With PBE, we obtain for a neutral zinc-site vacancy in Zn2MgO3 (P-3m1) (+3% biaxial strain in the (0001) plane (cubic {111}), 24-atom supercell) a net spin moment of the cell of 2 μB and a largest spin moment on one atom of 0.168 μB.
With revPBE+D3(BJ), we obtain for a neutral bismuth antisite on the sulfur site (next to 3 Bi, 2 In and 1 Sb) in a sheet of InBi2SbS2Te4 (supercell of 20 atoms) (remark: doubtful) a net spin moment of the cell of 0.005 μB and a largest spin moment on one atom of 0.001 μB.
Calculations on a neutral nitrogen-site vacancy (next to 2 Ga, 1 Sc and 1 Y) in AlYGaScN4 (Pm) (supercell of 32 atoms) with r2SCAN+D3(BJ)-ATM yield a net spin moment of the cell of 1 μB and a largest spin moment on one atom of 0.069 μB.
Calculations on chlorine replacing oxygen (6-fold site) in RuHfSr2O6 (I4/m) (16.7% Cl substitution) with PBE yield a net spin moment of the cell of 0.975 μB and a largest spin moment on one atom of 0.705 μB.
With revPBE, we obtain for nitrogen replacing carbon (site 4 of 5) in SiC (P3m1) (1 out of 20) (remark: doubtful) a net spin moment of the cell of 0.124 μB and a largest spin moment on one atom of 0.012 μB.
With r2SCAN, we obtain for C substituting for N in Hf3N2O3 (Cmcm) (25% C) (remark: doubtful) a net spin moment of the cell of 1 μB and a largest spin moment on one atom of 0.496 μB.
With PBE, we obtain for phosphorus replacing sulfur (site 4 of 4) in ordered Hf0.5Ti0.5S2 (Pc) (1 out of 16) (remark: doubtful: the moment doesn't fit the electron count, so bands are partly filled on this k-mesh) a net spin moment of the cell of 0.758 μB and a largest spin moment on one atom of 0.167 μB.
Calculations on a neutral carbon-site vacancy (site 2 of 4) in ordered Sn0.25Si0.75C (P3m1) (supercell of 32 atoms) with r2SCAN (remark: doubtful: the moment doesn't fit the electron count, so bands are partly filled on this k-mesh) yield a net spin moment of the cell of 1.125 μB and a largest spin moment on one atom of 0.209 μB.
With PBEsol, we obtain for N substituting for O (4-fold site) in HfO2 (Pbca) (1 in 32) a net spin moment of the cell of 1 μB and a largest spin moment on one atom of 0.484 μB.
With revTPSS, we obtain for a neutral N vacancy (next to 4 Al, 1 Ga and 1 Sc) in ScGaAl6N8 (C2/m) (48-atom cell) (remark: doubtful) a net spin moment of the cell of 1 μB.
Calculations on copper replacing zinc (site 3 of 4) in ordered Mg0.5Zn0.5O (P3m1) (1 out of 12) with PBE yield a net spin moment of the cell of 1 μB and a largest spin moment on one atom of 0.561 μB.
Calculations on a neutral sodium-site vacancy in LiNa2N3O6 (Cm) (supercell of 24 atoms) with LDA yield a net spin moment of the cell of 1 μB and a largest spin moment on one atom of 0.137 μB.